{"compound": "α-cristobalite SiO2 (101) with silanol number α_OH = 4.9 nm⁻² (single silanols)", "system": "Sn atom (in C6H18N3O3Sn; bonded to 3 N, and to O of the surface) of the adsorbed product of the step O-Sn(NMe2)3* + O3 → O-Sn(NMe2)2(NMeCH2-OOOH)* (earlier: Sn(NMe2)4 binds at O-H and loses NMe2 as HNMe2), 0.61 nm⁻² coverage", "method": "r²SCAN ΔSCF on r²SCAN+rVV10 geometries", "remark": "not checked against measurements; the product may have lower forms", "core-level Sn 3d5/2 binding-energy shift (relative to Sn bonded to 4 N in gaseous Sn(NMe2)4) [eV]": 1.33, "initial-state part of the Sn 3d5/2 shift (relative to Sn bonded to 4 N in gaseous Sn(NMe2)4) [eV]": 1.82, "final-state (screening) part of the Sn 3d5/2 shift (relative to Sn bonded to 4 N in gaseous Sn(NMe2)4) [eV]": -0.49}
{"compound": "pristine Ru(0001)", "system": "Sn atom (bonded to 3 Ru of the surface) of reacted SnCl4 (split into Sn (on Ru) and 4 × Cl (on Ru)), 0.99 nm⁻² coverage", "method": "RPBE ΔSCF on r²SCAN+rVV10 geometries", "remark": "not checked against measurements; other products may be lower", "core-level Sn 3d5/2 binding-energy shift (relative to Sn bonded to 4 Cl in gaseous SnCl4, after adding the adsorbate-free surface's work function) [eV]": -5.28}
{"compound": "gaseous tin dichloride (SnCl2)", "system": "Sn atom (bonded to 2 Cl), isolated molecular species", "method": "HSE06 ΔSCF on r²SCAN+rVV10 geometries", "core-level Sn 3d5/2 binding-energy shift (relative to Sn bonded to 4 C in gaseous SnMe4) [eV]": 3.06}
{"compound": "bare C54-TiSi2(001)", "system": "Sn atom (in C2H6NSn; bonded to N, and to Si of the surface) of reacted Sn(NMe2)4 (split into C2H6NSn (on Si and Ti), 2 × C2H6N (on Ti) and C2H6N (on Si)), coverage 0.64 per nm²", "method": "r²SCAN ΔSCF on r²SCAN+rVV10 geometries", "remark": "not checked against measurements; the thin slab distorts; the surface is metastable, as it has a lower form; other products may be lower", "core-level Sn 3d5/2 binding-energy shift (relative to Sn bonded to 4 N in gaseous Sn(NMe2)4, after adding the adsorbate-free surface's work function) [eV]": -2.22, "initial-state part of the Sn 3d5/2 shift (relative to Sn bonded to 4 N in gaseous Sn(NMe2)4, after adding the adsorbate-free surface's work function) [eV]": 0.10, "final-state (screening) part of the Sn 3d5/2 shift (relative to Sn bonded to 4 N in gaseous Sn(NMe2)4, after adding the adsorbate-free surface's work function) [eV]": -2.32}
{"compound": "amorphous HfO2 surface at a coverage of 6.7 OH per nm²", "system": "Sn atom (bonded to 4 N, and to O of the surface) of intact adsorbed Sn(NMe2)4, 0.84 nm⁻² coverage", "method": "HSE06 ΔSCF on r²SCAN+rVV10 geometries", "remark": "not checked against measurements; one small patch, and a learned potential made the glass; at best metastable, as a reacted form is lower; a bond of the surface opens", "core-level Sn 3d5/2 binding-energy shift (relative to Sn bonded to 4 N in gaseous Sn(NMe2)4) [eV]": -0.35}